Computed values

PET-OMat-S (machine-learned potential) gives Ce2NOCl (P2/m, monoclinic) an E_rel (reference: P3m1 ordering, 100% unlike pairs) of -0.800 meV atom⁻¹.